DFT results

HSE06 predicts that germanium replacing manganese in copper manganese sulfide CuMn2S4 (I4_1/amd) (1-in-8 replacement) (remark: doubtful: the cells may differ in a second way, such as a distortion that only some of them made, so their differences needn't come from the stated change) has a substitution energy of 1.0 eV.